How well do first-principles methods describe Tl2MgF4 (I4/mmm)?

Lattice constant c: expt.: 14.22 Å (K2NiF4 type) | calculated: r2SCAN 14.27 Å
Lattice constant a: expt.: 4.007 Å (K2NiF4 type) | calculated: r2SCAN 4 Å